{"compound": "ilmenite-type TiZnO₃", "system": "Re on the Zn site (Re(Zn)), substituted fraction x = 1/8", "method": "r²SCAN", "remark": "doubtful", "max. atomic spin moment m_s [μB]": 1.062}
{"compound": "Sr4HfO6", "space_group": "R-3c", "system": "neutral H interstitial, 44-atom cell", "method": "SOGGA11", "max. atomic spin moment m_s [μB]": 0.073}
{"compound": "cubic PdFr₂Br₆", "space_group": "Fm-3m, no. 225", "system": "neutral Fr monovacancy (V(Fr)), 36-atom host supercell", "method": "DFT-LDA", "max. atomic spin moment m_s [μB]": 0.036}
{"compound": "tetragonal SnMnNa₂Se₄", "space_group": "P-4, no. 81", "method": "r²SCAN+rVV10", "max. atomic spin moment m_s [μB]": 4.402}
{"compound": "MgV2O5", "space_group": "Cmcm", "system": "W substituting for V, 1 in 12", "method": "r²SCAN", "max. atomic spin moment m_s [μB]": 0.870}
{"compound": "tetragonal MnMg₄STe₄(100) surface", "space_group": "I-4, no. 82", "system": "thickness t = 19.7 Å", "method": "HSE", "max. atomic spin moment m_s [μB]": 4.543}
{"compound": "Cs2FeNiC6N6", "space_group": "Fm-3m", "method": "r²SCAN", "max. atomic spin moment m_s [μB]": 1.713}
{"compound": "rhombohedral ReSc₆O₁₂(10-11) surface", "space_group": "R-3, no. 148", "system": "thickness t = 11.7 Å", "method": "r²SCAN", "max. atomic spin moment m_s [μB]": 0.482}
{"compound": "monoclinic Cu₃FeSb₄Te₄", "space_group": "Pm, no. 6", "method": "HISS", "remark": "not the ground state", "max. atomic spin moment m_s [μB]": 2.890, "CuSbTe–FeSbTe mixing energy (Pnma endmembers as reference) [meV atom⁻¹]": -1.489}
{"compound": "tetragonal Co₈Ir(001) surface", "space_group": "I4/mmm, no. 139", "system": "thickness t = 3.5 Å", "method": "GGA-PBEsol", "max. atomic spin moment m_s [μB]": 1.856}
{"compound": "monoclinic CrF₅", "space_group": "C2/c, no. 15", "method": "HLE17", "max. atomic spin moment m_s [μB]": 1.191}
{"compound": "trigonal BiMnCsCl₆(11-20) surface", "space_group": "P312, no. 149", "system": "thickness t = 10.2 Å", "method": "GGA-PBEsol", "max. atomic spin moment m_s [μB]": 4.382}
{"compound": "orthorhombic ordered Sn₀.₁₂₅Ge₀.₁₂₅Si₀.₇₅", "space_group": "Pmm2, no. 25", "system": "neutral Sn monovacancy (V(Sn)), 32-atom host supercell", "method": "r²SCAN", "max. atomic spin moment m_s [μB]": 0.014}
{"compound": "rhombohedral CuRuCaSrO₆", "space_group": "R3, no. 146", "method": "GGA-PBEsol", "max. atomic spin moment m_s [μB]": 1.080}
{"compound": "triclinic MnZnSiO₅", "space_group": "P-1, no. 2", "method": "r²SCAN+rVV10", "remark": "not the ground state", "max. atomic spin moment m_s [μB]": 2.634}
{"compound": "rhombohedral LaHCl₂", "space_group": "R3m, no. 160", "system": "neutral La monovacancy (V(La)), 28-atom host supercell", "method": "rVV10", "remark": "doubtful: differences from other cells or methods may come from unequal k-meshes, smearings or other settings", "max. atomic spin moment m_s [μB]": 0.480}
{"compound": "Gd₂O₃", "system": "(11-20)-cut slab, ~7 Å thick, outermost Gd replaced by Ga", "method": "PBEsol+SOC", "max. atomic spin moment m_s [μB]": 6.722, "largest orbital moment magnitude on any atom [μB]": 0.017}
{"compound": "Ba4PI5", "space_group": "P-1", "system": "Se substituting for I (site 3 of 3), 1 in 15", "method": "r²SCAN", "remark": "doubtful", "max. atomic spin moment m_s [μB]": 0.705}
{"compound": "monoclinic VTiO₄(010) surface", "space_group": "P2₁/m, no. 11", "system": "thickness t = 3.7 Å", "method": "TASK", "max. atomic spin moment m_s [μB]": 1.066}
{"compound": "monoclinic Al₁₀Cu₂MoFeLa₂", "space_group": "C2, no. 5", "method": "WC", "remark": "doubtful", "max. atomic spin moment m_s [μB]": 0.877}
{"compound": "tetragonal Fe₂Sr₂OSe₂F₂(100) surface", "space_group": "I4/mmm, no. 139", "system": "thickness t = 4.0 Å", "method": "GGA-PBEsol", "max. atomic spin moment m_s [μB]": 3.194}
{"compound": "tetragonal Co₄Ir₅", "space_group": "I4/mmm, no. 139", "method": "HSE", "remark": "not the ground state", "max. atomic spin moment m_s [μB]": 2.156}
{"compound": "rhombohedral V₂Te₃", "space_group": "R-3c, no. 167", "method": "HSE", "max. atomic spin moment m_s [μB]": 2.144}
{"compound": "trigonal Co₂CdF₆(10-10) surface", "space_group": "P-31m, no. 162", "system": "thickness t = 9.0 Å", "method": "HSE", "max. atomic spin moment m_s [μB]": 2.732}